Simulation summary

According to PBE+D3, the (11-20) Al3PAs2 surface (P3m1) (film 6.0 angstroms in thickness) has an E_vac − E_VBM of 5.41 eV.